Computed values

compound  space group  theory  remark  formation enthalpy [eV/atom]
HfTaSi2O8  C2/m  PBE+D3(BJ)  -  -2.8
YInH6O6  P-6  LAK  -  -1.7
Cu2AsBr  R3m  MACE-MPA-0 (machine-learned potential)  doubtful: it relaxed to a cell whose proportions differ from the given one's by over 8%  -0.1
VGaY2O7  Cm  LDA  doubtful: it includes the strain energy of another functional's geometry  -3.1